DFT results

Pt10SeS7 in P1 by r2SCAN => average volume per atom 17.1 Å3/atom